Simulation summary

compound  space group  case  method  remark  result
reaction Rh(EtCp)(chd)* → Rh(cyclo[CH2CHCHCHCHCH])(EtCp)* + H* on Rh(111) precovered with 5.7 NH per nm²  -  1.57 nm² cell, chd: 1,3-cyclohexadiene  RPBE//rev-vdW-DF2  the reactant is unbound in this method, so this means little  Ea from the adsorbed reactant 1.48 eV
substitutional P on the Si site near the interface of nitrided SiO2 on 4H-SiC(11-20)  -  2.2 Å into the 4H-SiC from interface 1  HSE06  one site in one model; one charge is only metastable; this method missed its lab check  position of the +1/-1 charge transition level relative to the valence-band maximum of 4H-SiC 3.41 eV
amorphous In-Ga-Zn oxide (In:Ga:Zn = 3:1:1)  -  metal with a share of the trapped electrons at an O vacancy holding one H (charge -1; with two electrons trapped on metals)  LAK ΔSCF on r2SCAN geometries  not checked against measurements; a learned potential made the glass; without the cell's charged background, about 0.2 eV higher per unit of positive charge; most sites may ionize in a larger cell; some sites aren't minima in HSE06; some sites include a lasting rearrangement of the glass; most sites are probably less stable than at charge +1  average Ga 2p chemical shift at 14 gallium sites from the mean gallium binding energy in the defect-free film -0.50 eV; lowest Ga 2p binding energy shift among 14 Ga sites with respect to the Ga average in the defect-free film -0.98 eV; ΔBE(Ga 2p) relative to the Ga mean in the defect-free film (max of 14 Ga sites) 0.07 eV
tungsten monocarbide  #187  unsupported (0001) film with a thickness of 0.71 nm, made, 5 atomic planes, W termination on each side, ordered N adsorption on the top surface at 6.8 atoms nm⁻², [1-100] transport at 300 K  r²SCAN  not checked against measurements  conductance per unit width in the ballistic limit (Fermi energy shifted by -0.2 eV) 6.29 G₀/nm; conductance per unit width in the ballistic limit (Fermi energy shifted by -0.1 eV) 6.47 G₀/nm; conductance per unit width in the ballistic limit (Fermi energy shifted by +0.1 eV) 5.14 G₀/nm; conductance per unit width in the ballistic limit (Fermi energy shifted by +0.2 eV) 3.97 G₀/nm
interstitial Sn in amorphous Ta40W35Si25  -  largest-void insertion with ionic relaxation, mean of the per-site values  r²SCAN  a learned potential made the glass  QB(Sn), relaxed site -0.39 e; Sn Bader volume at the local minimum 19.6 Å^3; atomic magnetic moment of Sn at a local energy minimum 0 μB; shortest Sn–X distance (X = any atom), relaxed geometry 2.60 angstrom
monoclinic ZrO2  P21/c  Sr on Zr's site, net spin 1 μB at charge -1 and 0 μB at charge -2  HISS  one charge is never the lowest (negative U); such values missed their lab check  reorganization energy in charge state -1, from the optimized geometry of charge state -2 1.47 eV; Huang–Rhys factor in charge state -1, starting from the geometry of charge state -2 35; effective mode energy in charge state -1, one-dimensional -1/-2 configuration coordinate 37 meV; reorganization energy in charge state -2, from the optimized geometry of charge state -1 1.80 eV; Huang–Rhys factor in charge state -2, starting from the geometry of charge state -1 44; effective mode energy in charge state -2, one-dimensional -1/-2 configuration coordinate 37 meV
gaseous SbOF3  -  name: trifluorooxoantimony  binary-encounter-Bethe (BEB) theory on G0W0 levels//ωB97X-D3(BJ)  not checked against measurements  total electron ionization cross section at 200 eV 7.29 Å²; total electron ionization cross section at 500 eV 4.73 Å²; total electron ionization cross section at 1000 eV 2.98 Å²
polar orthorhombic (Pca21) HfO2 with Be on 3.12% of the cation sites and compensating vacancies on 1.56% of the O sites  -  (111) film at 0% biaxial strain, one quasi-random Hf31BeO63 cell, uniform polarization reversal with the polar and spacer layers swapping roles  r2SCAN+rVV10  not checked against measurements; another path to the same state is lower  ΔEsw (switching barrier) 93.7 meV per formula unit
titanium  #194  unsupported (0001) film with a thickness of 5.1 nm, made, number of atomic layers N = 22  r²SCAN  magnetic here, unlike the bulk, perhaps spuriously; functionals differ widely on its moments  DOS at EF 0.794 states/(eV atom)
h-BN  P63/mmc  Si on B's site, net spin 0 μB at charge +1 and 1 μB at charge 0  DD-r2SCAN  other motions may carry the capture; one vibration describes it poorly; the carrier changes its orbital on the way; from an extrapolated curve; such barriers missed their lab check, and real ones can be far lower  Marcus barrier for hole capture in charge state 0 0.35 eV
amorphous SiO2 slab bearing 4.1 OH per square nanometer of surface  -  band of the symmetric N-C stretch of CH3 bonded to N (one mode per cell) at the reacting site after the step O-H* + O-Hf(C5H5)(NMe2)2* → (O)2Hf(C5H5)(NMe2)* + HNMe2 (earlier: HfCp(NMe2)3 binds at O-H and loses NMe2 as HNMe2), 1.5 nm² surface cell  rev-vdW-DF2  not checked against measurements; one small patch, and a learned potential made the glass; the product may have lower forms  infrared intensity per cell for polarization perpendicular to the surface 31 km/mol
monoclinic gallium sesquioxide  -  tantalum at the gallium position (TaGa), charge +1, spin 1/2, on the Ga site with 6 O at a mean 2.00 Å, about Cs symmetry, nucleus: Ga with 4 O at 1.82 to 1.90 Å, 3.38 Å from the atom with the most spin  r2SCAN on HSE06 geometries  sensitive to the k-mesh; the isotropic part lacks core polarization; in a test radical the isotropic part was over 25% off the all-electron value  Fermi contact term for ⁶⁹Ga 24.9 MHz; b(⁶⁹Ga) (axial hf term, A∥ = a + 2b) 0.58 MHz
the aqueous cleavage of the Si-N bond of Si(OSiH3)2(NH2)-NHSiH3 (a cluster model of silicon oxynitride) by OH⁻ with N(CH3)4⁺  -  3 further explicit waters, etchant at 1 mol/L, its parts already together, an alternative to the lowest path found, associative path  ωB97M-V/C-PCM//B3LYP-D4  this method missed its lab check; ωB97M-V's Si-N barriers are far below those from measured etch rates  ΔG‡(25 °C, largest rise from reactants or any earlier minimum) 64.4 kJ/mol
Cl-doped 2H-MoSe2 (P63/mmc) with 1% of Se sites substituted (3.2×10²⁰ cm⁻³)  -  bulk layered crystal, periodic neutral dopants, undoped r2SCAN+rVV10 lattice, site symmetry 3m, no SOC  r2SCAN on r2SCAN+rVV10 geometries  the same calculation in HSE06 missed its lab check; another form is close in energy, and other methods may prefer it; the sampled k-points may miss some valleys  conductivity effective mass of the undoped host with an equal electron concentration in jellium 0.636 mₑ; unscreened ωp of the jellium-compensated pristine host at equal electron concentration 0.837 eV
Pca2₁ ZrO2 with 6.25% In on cation sites, compensated by vacancies on 1.56% of O sites  -  (111) thin film, 0% epitaxial strain, one Zr30In2O63 SQS supercell, lowest unconstrained path found for ferroelectric switching of 32 f.u.  r²SCAN  not checked against measurements  ΔEsw (switching barrier) 28.9 meV per formula unit
Hf0.5Zr0.5O2 in the antipolar Pbca structure, dual-substituted on the cation sublattice with 3.12% Ca and 3.12% W  -  relaxed lattice parameters and positions (zero stress), one Hf15Zr15CaWO64 SQS, no configurational averaging  HSE06 on r2SCAN+rVV10 geometries  not checked against measurements  calculated bandgap energy (counting any defect levels) 3.94 eV
low-density non-crystalline InGaZnO4 (mass density 4.75 g/cm³)  -  9 non-hydroxyl O atoms (those within 4 Å of the defect) at interstitial H (charge -1; as a hydroxyl; nearest metals In at 2.5 Å, Zn at 2.7 Å, Zn at 2.7 Å, In at 3.6 Å and Ga at 3.6 Å)  r²SCAN  not checked against measurements; a learned potential made the glass; metals trap two of the electrons, and in HSE06 such forms are almost never as stable as charge +1; without the cell's charged background, about 0.2 eV higher per unit of positive charge  initial-state ⟨EB(defect) − EB(no defect)⟩ for the O 1s level of the same atoms -0.11 eV
amorphous In-Zn oxide (In:Zn = 2:1)  -  Zn atom (bonded to 4 O; 2.97 Å from the defect) at an O vacancy holding two H (charge 0; as two H on metals; the missing O was bonded to 1 In and 2 Zn; nearest metals Zn at 2.0 Å, In at 2.1 Å, Zn at 2.3 Å, In at 3.4 Å and In at 3.4 Å)  HSE06 on r2SCAN geometries  such values missed their lab check; a learned potential made the glass  ⁶⁷Zn NMR quadrupolar coupling parameter C_Q 22.1 MHz
rutile GeO2  P42/mnm  Ni on Ge's site, charge -1, spin 1/2, about D2h symmetry, nucleus: Ni with 6 O at 1.88 to 2.00 Å, part of the defect and with the most spin  HSE06  -  N↑ − N↓ in the atom's Voronoi cell 0.902 electrons; net s-electron spin within the atom's projector augmented-wave sphere 0.005 electrons; p-projected spin magnetization within the atom's PAW sphere 0.001 electrons; integrated d spin density inside the atomic PAW sphere 0.889 electrons
free-standing TiO2(001) (α-PbO2-type parent phase, Pbcn, No. 60, thickness of 6 cation layers)  -  indexing cell 4.5 × 5.5 × 4.9 Å, surface cell 2×1, H2O coverage per face: 5 per 50 Å²  r2SCAN+rVV10  not checked against measurements  surface stress f along the 9.07 Å cell axis (f > 0 for tension) -0.88 N/m; surface stress f⊥ (perpendicular to the 9.07 Å cell edge, positive for tension) -0.79 N/m; magnitude of the surface shear stress along the 9.07 Å cell edge 0.01 N/m
single Si atom on free-standing 1L h-BN with a 21.8° 5–7 tilt grain boundary and B–B bonds  -  side-asymmetric relaxed defect, upper side defined by convention  RPBE-D3(0) on r2SCAN+rVV10 geometries  r2SCAN+rVV10 missed the one such barrier measured; bonds of the sheet break open; the atom probably desorbs more easily than it passes; partly strain, at r2SCAN+rVV10's lattice constant  permeation barrier from above, referenced to the landing site 2.07 eV; Eb (from below, from the landing site) 1.65 eV
zinc-blende cadmium(II) telluride  #216  tungsten at the cadmium position (WCd)  HSE06  -  ZPL (e⁻ capture at q = +2) 0.86 eV; reorganization energy for electron capture by the q = +2 defect 0.29 eV; ⟨ħω⟩ (e⁻ capture, initial q = +2) 15 meV; lower-bound estimate of the Huang–Rhys parameter S for electron trapping in charge state +2 20.0; classical barrier for nonradiative electron capture in the +2 charge state 0.27 eV; Eem (radiative e⁻ capture, initial charge +2) 0.56 eV
bilayer of GaSe-type GaInSe2 (Se-Ga-In-Se from the bottom) on SnSe2 midway between AbC AbbA and AbC BccB stacking  -  stacking notation starts at the bottom, capitals mark anions, common in-plane lattice imposed on the layers  HSE06-D3(BJ) on r2SCAN+rVV10 geometries  not checked against measurements  potential step (top vacuum minus bottom vacuum) -235.1 mV
zinc-blende aluminum monophosphide  -  hydrogen in an interstitial position (H(i)), in the q = +1 charge state  HSE06 (partly with r2SCAN force constants) + T-matrix  not checked against measurements; the defect's scattering is probably a little low; a charged defect's resonance can depend on the cell's size; rough, as an atom is too loosely held to be harmonic  lowest phonon scattering resonance frequency (sharp or broad) from phase-shift analysis 2.0 THz